First-principles data

PET-OMat-S (machine-learned potential) run on trigonal Sn3Cu5Ni4 (No. 156) finished: volume per atom = 14 Å^3/atom
PBEsol run on CdZnTe2 (R3m), -3% biaxial strain in the (0001) plane finished: out-of-plane strain ε_⊥ for the (0001) orientation = 2.229 %
LDA run on orthorhombic AlGaCaTe4 (No. 23) finished: volume per atom = 29 Å^3/atom
r2SCAN run on MgZn4O5 (I-4m2), at 2.5 GPa finished: volume per atom = 12 Å^3/atom
revPBE run on Heusler InFeCo2 (remark: doubtful) finished: density of states within about 0.2 eV of the Fermi energy = 0.443 states/eV per atom, near-E_F spin polarization = -5.46 %
PBEsol+D3(BJ) run on NaLiSO (P3m1) finished: calculated bandgap energy = 0.0 eV
PBEsol run on tetragonal PbZnSc2 (No. 123) finished: bulk modulus K = 73 GPa
PBEsol run on Fe3NiN (Pm-3m), +0.75% uniaxial strain along [110] finished: near-E_F spin polarization = -45.72 %, highest spin moment of any atom = 2.283 μ_B, strain energy E_s = 0.244 meV atom⁻¹, σ (uniaxial, tension positive) = 1.539 GPa
PBEsol run on orthorhombic ordered Sc0.5Ga0.5BN2 (No. 38), -0.5% strain applied along the [010] axis finished: distance from boron to the furthest atom in its first coordination sphere = 1.697 Å, average transverse strain = 0.098 %
PBEsol run on Sn2SbVO6 (Pmm2) finished: ΔH_f = -1.6 eV per atom
WC run on orthorhombic Sn (No. 74) finished: calculated bandgap energy = 0.0 eV; vs observed: Sn (α, Fd-3m): band gap = 0.0 eV (0 K)
PBEsol run on orthorhombic Ga2InSb3 (No. 44) (remark: doubtful: it includes the strain energy of another functional's geometry) finished: ΔH_f = -0.1 eV per atom
PBEsol run on tetragonal Ta2AgSb3 (No. 115) finished: density of states within about 0.2 eV of the Fermi energy = 0.504 states/eV per atom, arithmetic mean of the Voigt and Reuss shear moduli = 72.00 GPa, VRH Young's modulus = 183.6 GPa, second-order elastic constant C11 = 191.1 GPa, second-order elastic constant C12 = 121.1 GPa, second-order elastic constant C13 = 86.12 GPa
LDA run on Heusler MnCo2Ti (No. 225) finished: volume per atom = 11 Å^3/atom
PBEsol run on cubic NiCoFe2 (No. 225), at 12 GPa finished: density of states within about 0.2 eV of the Fermi energy = 1.446 states/eV per atom, ⟨v_F⟩ = 1.978 10⁵ m/s, near-E_F spin polarization = -78.96 %, highest spin moment of any atom = 2.602 μ_B
MACE-MPA-0 (machine-learned potential) run on PbSc2B2S7 (R32) finished: volume per atom = 29 Å^3/atom
HSE06@PBE run on hexagonal ZnS, [11-20] axis strained by +2.4%, remaining dimensions unchanged finished: calculated direct band gap = 3.319 eV; vs observed: unstrained ZnS (2H, P63mc): band gap = 3.91 eV (2 K, gap at Gamma)
LDA run on hexagonal ordered Si0.5Sn0.5 (No. 186) finished: bulk modulus K = 66 GPa
revPBE run on rhombohedral BaCs4Br6 (No. 167), +3.6% strain applied along the [11-20] axis finished: calculated direct band gap = 4.486 eV
HSE06 run on Sn2ZrTiO6 (Pmm2), +3% uniaxial strain along [010] finished: calculated direct band gap = 2.721 eV
PBE run on TiMoN2 (R-3m) finished: unit-cell parameter a = 3.006 Å, c lattice constant = 15.07 Å, calculated density = 7.258 g/cm^3, average nearest-neighbor distance = 2.122 Å
PBEsol run on orthorhombic ordered Hf0.75Zr0.25O2 (No. 38), under biaxial strain of -0.75% in the (010) plane finished: volume per atom = 11 Å^3/atom
PBEsol run on AlBiFe2O6 (R3), at 3 GPa finished: highest spin moment of any atom = 3.677 μ_B
PBEsol run on Y2CrMnO6 (P-6m2) finished: calculated bandgap energy = 0.0 eV